DFT results

DFT (r2SCAN) predicts that a Pb atom occupying a Hf lattice site (Pb(Hf)) (6-fold site) in Hf3Si2 (P4/mbm) (substituted fraction x = 1/18) has a substitution energy of 3.84 eV.

r2SCAN+D3(BJ) gives Ge substituting for Ga (site 3 of 3) in Sr2Ga3 (C2/c) (1 in 18) a substitution energy of -0.63 eV.

DFT (r2SCAN) gives a Pb atom occupying an Al lattice site (Pb(Al)) in B2 AlPd (Pm-3m) (substituted fraction x = 1/16) (remark: doubtful) a substitution energy of 2.65 eV.

DFT-PBEsol gives Cd substituting for Sc in Sc2SbBi (P63/mmc) (1 in 16) a substitution energy of 2.53 eV.

optB88-vdW gives In substituting for Al in ScRhGaAl4 (P4/mmm) (1 in 16) (remark: doubtful: it includes the strain energy of another functional's geometry) a substitution energy of 0.81 eV.

WC predicts that Au at a substitutional site (Au(Al)) in hexagonal close-packed Al (substituted fraction x = 1/36) (remark: doubtful: it includes the strain energy of another functional's geometry) has a substitution energy of -0.56 eV.

WC gives a Ge atom occupying a Sn lattice site (Ge(Sn)) in Sn2YCa (P4/mmm) (substituted fraction x = 1/16) (remark: doubtful: it includes the strain energy of another functional's geometry) a substitution energy of 0.22 eV.

DFT (r2SCAN) gives Si substituting for In in InGa5P6 (R3) (1 in 4) (remark: doubtful) a substitution energy of 1.29 eV.

DFT-PBEsol gives a P atom occupying an O lattice site (P(O)) (site 4 of 6) in NbAlO4 (P2) (substituted fraction x = 1/24) a substitution energy of 5.96 eV.

hybrid DFT (HSE06) gives a Hf atom occupying a Ti lattice site (Hf(Ti)) (site 1 of 2) in Ag3Ti4 (I4/mmm) (substituted fraction x = 1/20) a substitution energy of 0.07 eV.

r2SCAN-L gives a Pb atom occupying an Al lattice site (Pb(Al)) (site 9 of 9) in Al9CuAgPt (P4mm) (substituted fraction x = 1/36) (remark: doubtful: it includes the strain energy of another functional's geometry) a substitution energy of 1.56 eV.

DFT (LDA) gives an Al atom occupying a Sc lattice site (Al(Sc)) (site 3 of 3) in InSc5N6 (P2/m) (substituted fraction x = 1/10) (remark: doubtful: it includes the strain energy of another functional's geometry) a substitution energy of 2.22 eV.

rev-vdW-DF2 predicts that P substituting for Ge (site 1 of 3) in Si8C5Ge3 (Cm) (1 in 6) (remark: doubtful: it includes the strain energy of another functional's geometry) has a substitution energy of -0.72 eV.

GAM gives a Li atom occupying an Ag lattice site (Li(Ag)) (12-fold site) in Al4Ag8Y (C2/m) (substituted fraction x = 1/16) (remark: doubtful: it includes the strain energy of another functional's geometry) a substitution energy of 0.14 eV.

vdW-DF-C09 predicts that a Cd atom occupying an In lattice site (Cd(In)) (6-fold site) in brownmillerite In2Ba2O5 (substituted fraction x = 1/8) (remark: doubtful: it includes the strain energy of another functional's geometry) has a substitution energy of 2.31 eV.

hybrid DFT (HSE06) gives O substituting for N (next to 3 Hf and 3 Zr) in Hf3Zr4TiN8 (R-3m) (1 in 16) (remark: doubtful: it includes the strain energy of another functional's geometry) a substitution energy of -1.06 eV.

DFT-PBEsol gives a P atom occupying an O lattice site (P(O)) (site 5 of 6) in Ti4Bi2O11 (P-1) (substituted fraction x = 1/22) a substitution energy of 6.70 eV.

r2SCAN+D3(BJ) gives a Mg atom occupying an In lattice site (Mg(In)) (site 2 of 2) in Al3In2PAs4 (R3m) (substituted fraction x = 1/8) a substitution energy of -0.09 eV.

PET-OMat-S (machine-learned potential) gives a Ga atom occupying an As lattice site (Ga(As)) in NiPt5As (Pmmm) (substituted fraction x = 1/4) a substitution energy of -0.50 eV.

DFT (LDA) predicts that Pt substituting for Co in PuCo2Si2 (Fmmm) (1 in 12) (remark: doubtful: it includes the strain energy of another functional's geometry) has a substitution energy of -0.47 eV.

hybrid DFT (HSE06) predicts that a Bi atom occupying a Mn lattice site (Bi(Mn)) in AlMn (Pm-3m) (substituted fraction x = 1/16) has a substitution energy of 3.17 eV.

r2SCAN+rVV10 predicts that a Cl atom occupying an O lattice site (Cl(O)) (next to 2 Al and 1 As) in AlAsO4 (Cmmm) (substituted fraction x = 1/32) has a substitution energy of 6.09 eV.

DFT (r2SCAN) predicts that a Zn atom occupying a Cu lattice site (Zn(Cu)) (site 1 of 3) in Cu5Pt3 (Cmmm) (substituted fraction x = 1/20) has a substitution energy of -0.80 eV.

DFT-PBEsol gives N substituting for O (site 2 of 4) in Ti3SnO8 (P2) (1 in 32) a substitution energy of 5.09 eV.

optB88-vdW predicts that Nb substituting for Mn in MnTe2 (Cmcm) (1 in 8) (remark: doubtful: it includes the strain energy of another functional's geometry) has a substitution energy of -0.50 eV.

r2SCAN+D3(BJ)-ATM predicts that Sn substituting for Li in ilmenite-type LiNbO3 (R-3) (1 in 8) has a substitution energy of 4.64 eV.

hybrid DFT (HSE06) gives Sr substituting for Y (14-fold site) in Y5Pd4In (P4/mmm) (1 in 20) (remark: doubtful) a substitution energy of 0.74 eV.

hybrid DFT (HSE06) predicts that a Zn atom occupying a Si lattice site (Zn(Si)) in hexagonal Ti5Si3 (substituted fraction x = 1/18) has a substitution energy of 2.15 eV.

hybrid DFT (HSE06) gives a Ta atom occupying a Sc lattice site (Ta(Sc)) (site 1 of 5) in Al3TiSc12 (P4/mmm) (substituted fraction x = 1/24) a substitution energy of 0.28 eV.

hybrid DFT (HSE06) gives an Ag atom occupying a Pt lattice site (Ag(Pt)) in Al2PtIrMg4 (P-6m2) (substituted fraction x = 1/4) (remark: doubtful) a substitution energy of 2.51 eV.

DFT (r2SCAN) gives a Mo atom occupying a Ta lattice site (Mo(Ta)) (next to 12 Co and 4 Ta) in Co8NbTa3 (P-4m2) (substituted fraction x = 1/6) a substitution energy of 0.36 eV.

optB88-vdW predicts that Ta substituting for Nb in NbVSb4 (Cm) (1 in 6) (remark: doubtful: it includes the strain energy of another functional's geometry) has a substitution energy of 0.41 eV.